Calculated properties

According to GGA-PBEsol, NbW3 in Cmmm has a density of states within about 0.2 eV of the Fermi level of 0.407 states/eV per atom.
According to LDA, Al2RuNbTi in I4mm has a density of states within about 0.2 eV of the Fermi level of 0.739 states/eV per atom.
At the GGA-PBEsol level, the (0001) hexagonal close-packed Tc surface (4.4 Å slab) shows a density of states within about 0.2 eV of the Fermi level of 1.097 states/eV per atom.
At the LDA (VWN) level, ZrHfC2 in P4/mmm shows a density of states within about 0.2 eV of the Fermi level of 0.145 states/eV per atom.
According to GGA-PBEsol, the (111) Al3Cu surface in Pm-3m (11.2 Å slab) has a density of states within about 0.2 eV of the Fermi level of 0.379 states/eV per atom.
At the GGA-PBEsol level, the (010) surface of Nb2AsP in Imm2 (8.5 Å film) shows a density of states within about 0.2 eV of the Fermi level of 0.718 states/eV per atom.
According to rev-vdW-DF2, a 2D sheet of 3R-NbS2 (3-layer slab) has a density of states within about 0.2 eV of the Fermi level of 0.872 states/eV per atom.
At the PBE+D3(BJ) level, a 2D sheet of MoTa4S10 in Cm (2-layer slab) shows a density of states within about 0.2 eV of the Fermi level of 0.496 states/eV per atom.
According to GGA-PBEsol, AlBNP in Cm has a density of states within about 0.2 eV of the Fermi level of 0.129 states/eV per atom.
At the GGA-PBE level, AgNiMn2 in P4/mmm shows a density of states within about 0.2 eV of the Fermi level of 0.643 states/eV per atom, a mean Fermi velocity of 3.607 10⁵ m/s, a spin polarisation near the Fermi level of -54.85 % and a largest spin moment on one atom of 3.632 μB.
According to GGA-PBEsol, the (110) NbTaP2 surface in Pmm2 (3.5 Å slab) has a density of states within about 0.2 eV of the Fermi level of 0.834 states/eV per atom.
According to r²SCAN, a (100) film of NbAsP (about 8 Å thick (on the ordered crystal's own axes), with Sb for the outermost As) has a density of states within about 0.2 eV of the Fermi level of 0.420 states/eV per atom.
According to r²SCAN, LiFeSSe in P3m1 has a density of states within about 0.2 eV of the Fermi level of 0.571 states/eV per atom and a mean Fermi velocity of 3.704 10⁵ m/s.
At the LDA level, the (11-20) SnGeSb2 surface in R3m (7.3 Å slab) (remark: doubtful) shows a density of states within about 0.2 eV of the Fermi level of 0.324 states/eV per atom.
At the GGA-PBEsol level, the (11-20) SnNiAuIn surface in P3m1 (6.2 Å slab) (remark: doubtful: the k-mesh, or the interpolation on it, may be too coarse) shows a density of states within about 0.2 eV of the Fermi level of 0.533 states/eV per atom.
According to LDA, a sheet of FeI2 in P-3m1 (1 layer) (remark: not the ground state) has a density of states within about 0.2 eV of the Fermi level of 1.294 states/eV per atom, a spin polarisation near the Fermi level of -99.32 % and a largest spin moment on one atom of 3.450 μB.